compound  symmetry  case  method  remark  result
AgP$_{2}$VS$_{6}$  -  Sb$_{P}$ in a sheet, 1 in every 4 substituted  TASK  not the ground state; doubtful  ionization energy 6.15 eV
monoclinic HfSnGe$_{2}$O$_{8}$  #12  neutral V$_{O}$ (next to 2 Ge and 1 Sn), pure-element reservoirs, 36-atom supercell  PBEsol  -  formation enthalpy 3.78 eV
defect chalcopyrite CoGa$_{2}$S$_{4}$  -  In$_{Co}$, 20% In doping  PBEsol+DMFT  -  largest lasting magnetic moment of any d shell in the paramagnetic regime 2.766 μ_B; highest instantaneous on-site magnetic moment of the d electrons 2.820 μ_B
triclinic NaCaNi$_{4}$In$_{4}$  #2  -  PET-OMat-S (machine-learned potential)  -  ΔE$_{f}$ -0.14 eV/atom